PBEsol+SOC gives FeRuRh10 (C2/m, #12) (remark: not the ground state) a magnetization M of 0.3 Bohr magnetons per atom.
MACE-MPA-0 (machine-learned potential) gives Ti3NbAl4 (C2) a lowest optical phonon frequency at Γ (imaginary shown as negative) of 113.2 1/cm.
LDA gives ordered Si0.125Ge0.875 (P-4m2, #115) (at 4 GPa) a volume of 21 Å³ per atom.
PBEsol predicts that AgPt2Ga (I4/mmm, #139) (remark: without LO-TO splitting) has an ω_max(Γ) of 209 1/cm.